Computed values

Calculations on CaTi2SnO6 in No. 31 with hybrid DFT (HSE06) yield a calculated band gap E_g of 2.10 eV.
Calculations on Na3AsSe3 in No. 198 (elements: metals) with r2SCAN+rVV10 yield a lowest antisite pair formation energy of 0.55 eV.
Calculations on Ba2AuBi in Fm-3m with DFT (r2SCAN) yield a ρ of 7.76 g/cc, a ΔE vs. competing phases of 25 meV atom⁻¹ and an energy of cohesion of 3.47 eV/atom.
With the study of a defect in HSE06 (with r2SCAN's lattice and size correction), we obtain for a substitutional Ac impurity at the Ba site in BaTa2O6 (barium metatantalate) in No. 162 an E_C − E_D (HSE06) of 1.03 eV, a HSE06 defect acceptor level above the VBM of 4.94 eV and a deepest defect level from the nearest band edge (HSE06) of 1.03 eV.
Calculations on ordered TiGe0.75Si0.25 in No. 11 with DFT (r2SCAN) yield a rigidity modulus of 85 GPa and a modulus of elasticity in tension of 212 GPa.
Calculations on Er5Sc2Pd2Sn2 in No. 44 (spin-restricted) with DFT (r2SCAN) yield a ρ of 8.22 g/cc and a Fermi-level density of states of 0.839 per eV per atom.
With DFT (r2SCAN), we obtain for a (21-31)-oriented CeRh3B2 surface in No. 191 a vacuum work function of 3.75 eV.
Calculations on the (311) surface of Zr3Cu3O in Fd-3m with DFT (r2SCAN) yield a surface energy per unit area of 1.79 J m-2.
With G0W0@r2SCAN, we obtain for 3R-tungsten(IV) sulfide (start: r²SCAN) a smallest vertical quasi-particle gap at the G₀W₀ level with an r²SCAN reference of 2.32 eV and a difference between the direct and fundamental band gaps (G0W0 from r2SCAN) of 0.72 eV. When it is measured, the smallest direct gap is 2.06 eV (3R, 77 K, A exciton transition energy, exciton binding not added).
With r2SCAN+rVV10, we obtain for Mg3Zr3N in No. 227 an E_form of -0.52 eV/atom.
With r2SCAN+U, we obtain for KMn5(SeO3)6 in No. 15 a maximum atomic magnetic moment μ_max of 4.23 μ_B, a μ_0M_s of 0.00 T and a lowest energy among non-FM spin configurations, referenced to FM of -5 meV per magnetic atom.
With DFT (r2SCAN), we obtain for CuMg2InS4 in No. 31 a rigidity modulus of 23 GPa and a modulus of elasticity in tension of 61 GPa.